Simulation summary

Cu4O3 in I41/amd, neutral O interstitial, supercell size: 28 atoms by r2SCAN meta-GGA -> electronic density of states near the Fermi level (within about 0.4 eV) 0.254 states/eV per atom, spin polarisation near the Fermi level -31.42 %, maximum site-projected spin moment 0.580 μ_B
Al5As3Sb2 in Cm by PBEsol+D3(BJ) -> cell volume per atom 25.0 Å^3/atom